Calculated properties

compound & case & functional & smallest Wiberg bond index for carboxy O atoms bound to Nb & max WBI(Nb–O_carboxyl) & Nb–oxo Wiberg bond index & Nb–hydroxido Wiberg BO & lowest Wiberg index between niobium and an aqua ligand & Nb–H₂O Wiberg bond order (highest value) \\
\hline
water-solvated [NbO(C₂O₄)(OH)(H₂O)₂] complex & distorted octahedral, singlet, ligand bound by 2 carboxyl O; ligand, in any protonation state: oxalate & ωB97M-V/SMD//B3LYP-D4 with no outer waters & 0.46 & 0.56 & 1.92 & 0.94 & 0.21 & 0.38 \\